Simulation summary

With PBEsol ΔSCF on r2SCAN+rVV10 geometries, we obtain for a surface Rh atom (bonded to H and 9 Rh, and to B of the adsorbate; 0.1 Å above the adsorbate-free surface's top heavy atom; one of 3 alike) beside intact adsorbed BH3 on clean Rh(111) surface (at a coverage of 1.01/nm²) (remark: its lab check passed, but had no case like this) a Rh 3d5/2 binding energy (referenced to the Fermi level, calibrated to one measured line) of 307.13 eV and a Rh 3d5/2 binding energy shift relative to the substrate peak of -0.08 eV.